| crystal | system | functional | remark | net Bader charge of the yttrium atom under attack [e] | Bader charge of the leaving oxygen [e] |
|---|---|---|---|---|---|
| a-Y2Si2O7 | reaction Y-O + NH3 → Y-NH2 + H-O of one molecule with one Y-O bond, one 2.3 Å bond picked as representative, attacked Y with 7 O and leaving O with 1 Si + 3 Y at 98°/105°/129° to the bond, unexposed site | r2SCAN+rVV10 | a learned potential made the glass | 2.29 | -1.56 |